Calculated properties

transition-state theory on rev-vdW-DF2//r2SCAN+rVV10 gives the reaction Mo(CO)6 → Mo(CO)5* + CO at a full inhibitor layer of methanesulfonic acid (bound by MeSO3H + OH* → CH3SO3* + H2O; 3.4 per nm²) on amorphous SiO2 with 4.1 OH per nm² (1.45 nm² cell, gas at 10 Pa) (remark: not checked against measurements; one patch of a glass that a learned potential made; the slab has a lower form; with estimated vibrations) a log10 of the net rate per site in s⁻¹ at 150 °C, for this reaction in the absence of competing ones of -21.1, a log10 of the net rate per site in s⁻¹ at 250 °C, for this reaction in the absence of competing ones of -17.2 and a log10 of the net rate per site in s⁻¹ at 350 °C, for this reaction in the absence of competing ones of -14.4.